When NaAuC₂N₂ (R-3) is calculated with DFT (PBEsol), the V/N is 17.0 Å³/atom.
When B20 CoSi (P213) (+0.5% biaxial strain in the (001) plane) is calculated with DFT-LDA, the V/N is 10.4 Å³/atom.
We ran DFT (PBEsol) on WVSb₂ (P-6m2) (remark: doubtful: it includes the strain energy of another functional's geometry) and found that its ΔEf is 0.30 eV/atom.
When ordered Sn₀.₂₅Ge₀.₁₂₅Si₀.₆₂₅ (Pmm2) is calculated with DFT (PBEsol), the ΔEf is 0.09 eV/atom.
We ran DFT (PBE) on EuCo₂Al₉ (P6/mmm) (remark: doubtful) and found that its average DOS within approximately ±0.4 eV of the Fermi level is 0.491 states/eV per atom and its degree of spin polarisation around EF is 55.74 %.
When MoReS4 (Pmma) (+3% uniaxial strain along [010], other dimensions held) is calculated with PBE+D3(BJ), the average DOS within approximately ±0.4 eV of the Fermi level is 0.461 states/eV per atom, the E_strained − E_unstrained is 6.295 meV atom⁻¹ and the uniaxial stress (tension positive) is 3.522 GPa.
We ran DFT-LDA on Zr3SiO8 (Amm2) (on the lattice of Zr3TiO8) and found that its harmonic mean of the directional hole effective masses is 2.761 m_e.
We ran DFT (PBE) on Ge₁₃C₃ (Cm) and found that its average DOS within approximately ±0.4 eV of the Fermi level is 0.134 states/eV per atom.
When GeSi5 (P3m1) (+2% uniaxial strain along [0001], other dimensions held) is calculated with PET-OMAD-S (machine-learned potential), the E_strained − E_unstrained is 4.219 meV atom⁻¹ and the uniaxial stress (tension positive) is 3.234 GPa.
Experimentally, Se (gray, helical chains, P3121) has a band gap of 1.84 eV. When Se (Pm-3m) is calculated with revPBE, the computed Eg is 0.00 eV.
We ran PET-OMat-S+D3(BJ) (machine-learned potential) on Tl₂Te₅ (I4/m) (-0.8% (110) biaxial strain) and found that its E_strained − E_unstrained is 0.667 meV atom⁻¹ and its ⟨σ∥⟩ (tension positive) is -0.395 GPa.
We ran PBE0@PBE on ordered Sn₀.₂₅Ge₀.₇₅O₂ (C2/m) (+0.5% (001) biaxial strain) and found that its computed minimum vertical band gap is 3.257 eV.